Calculated properties

With optB88-vdW//rev-vdW-DF2, we obtain for CH3CO* → CH3* + CO* on Ru(10-11) (remark: the same calculation in rev-vdW-DF2 missed its lab check) an activation barrier from the adsorbed reactant of 1.09 eV.
With optB88-vdW//rev-vdW-DF2, we obtain for *Mo(C2H5)F → *Mo(C2H5) + *F over Mo(110) (remark: the same calculation in rev-vdW-DF2 missed its lab check) an activation barrier from the adsorbed reactant of 0.68 eV.